Calculated properties

Janus PtSSe, 2D sheet, N = 4 layers by DFT-PBEsol (remark: doubtful) => WF 4.4 eV
LiInW2O6 (Fm-3m) by RPBE (remark: doubtful: it includes the strain energy of another functional's geometry) => LiWO3–InWO3 mixing energy (R-3c endmembers as reference) 43.09 meV/atom
Al2Cu (P-3m1) by DFT-r2SCAN (remark: doubtful) => density of states N(E) averaged over approximately EF ± 0.4 eV 0.242 states/eV per atom
Ga2AlAs3 (Imm2), (100)-oriented surface, 4.0 Å thick film by DFT-PBEsol => surface energy σ 0.6 J m⁻²